Compound & Space group & Case & Theory & Remark & Result \\
\hline
InGaPAs & Pmm2, #25 & (001) biaxial strain, ε = +0.75% & DFT (PBE) & - & min. optical phonon freq. at Γ (imag. as negative) 66.04 cm^-1 \\
Pd$_3$Ag & I4/mmm, #139 & - & DFT (PBEsol) & - & B$_0$ 179 GPa \\
MgCd$_2$Se$_3$ & Cmc2$_1$, #36 & - & DFT (PBEsol) & without LO-TO splitting & highest phonon wavenumber at q = 0 (without LO–TO splitting) 289 cm^-1 \\
ZnCdTe$_2$ & P-4m2, #115 & at a pressure of 3 GPa & r2SCAN meta-GGA & - & volumetric strain -5.693 % \\
WPb$_2$ & P6$_2$22, #180 & - & DFT (PBEsol) & - & electronic DOS in a window of about ±0.2 eV centered on the Fermi energy 0.700 states/eV per atom \\
ScAlN$_2$ & R-3m, #166 & - & DFT (PBEsol) & - & E$_{form}$ -1.9 eV atom⁻¹ \\
InGaAlP$_3$ & Cc, #9 & - & PBE+D3(BJ) & - & calculated electronic band gap 1.5 eV \\
magnesium tin nitride & R3m, #160 & (11-20) biaxial strain, ε = +1% & DFT (PBEsol) & - & ΔE vs. the undeformed cell 1.943 meV/atom; mean in-plane stress σ$_∥$ (positive = tensile) 2.362 GPa \\
Sn$_3$GeO$_4$ & Cm, #8 & at a pressure of 6 GPa & HSE06@PBE & - & calculated electronic band gap 1.7 eV \\
Pb2HfSnO6 & P4/mmm & - & revPBE & - & volume per atom 15 Å^3/atom \\
Sn3Se5S & - & sheet & DFT (PBE) & - & directional harmonic mean hole mass ⟨1/m$_h$*⟩⁻¹ 0.409 m_0 \\
PtCu$_5$ & C2/m, #12 & uniaxial [001] strain of +0.5% & TPSS & - & calculated electronic band gap 0.0 eV \\
Na$_2$TaSbO$_6$ & R-3, #148 & - & r2SCAN meta-GGA & - & directional harmonic mean hole mass ⟨1/m$_h$*⟩⁻¹ 2.598 m_0 \\
titanium aluminide & P-6m2, #187 & (11-20) biaxial strain, ε = -1.6% & r2SCAN meta-GGA & without LO-TO splitting & highest phonon wavenumber at q = 0 (without LO–TO splitting) 368 cm^-1 \\
spinel cadmium aluminate & - & - & DFT (PBEsol) & without LO-TO splitting & highest phonon wavenumber at q = 0 (without LO–TO splitting) 764 cm^-1 \\
Sn4S5Se3 & Cm & +1.6% uniaxial strain along [100] & DFT (PBEsol) & - & average electron effective mass 0.36 m_0 \\